First-principles data

a-InGaZnO4 (cooling rate 3 K/ps), O atom (neighbours Ga at 1.83 Å (which has 4 O), Ga at 1.87 Å (3 O), In at 2.19 Å (5 O); 3.03 Å from the defect) at an O vacancy (charge +1; the missing O was bonded to 1 In, 1 Ga and 1 Zn; nearest metals Ga at 1.9 Å, In at 2.1 Å, Zn at 2.2 Å, Ga at 3.6 Å and Ga at 3.7 Å) / HSE06 on r2SCAN geometries (remark: not checked against measurements; a learned potential made the glass; this form is never the stable one in HSE06) / Fermi contact coupling A_iso of ¹⁷O -59.3 MHz / ¹⁷O hyperfine coupling Axx (smallest-magnitude principal value) -49.6 MHz / ¹⁷O hyperfine principal value (intermediate in magnitude) -49.8 MHz / ¹⁷O hyperfine principal value (largest in magnitude) -78.5 MHz